1. Pd4ScAs2(001) surface (space group P42/mnm, no. 136), thickness t = 6.0 Å: DFT (r2SCAN) calculated band gap 0.00 eV
2. Hg5CdS3Se3 (space group Cm, no. 8): hybrid DFT (HSE06) calculated band gap 0.28 eV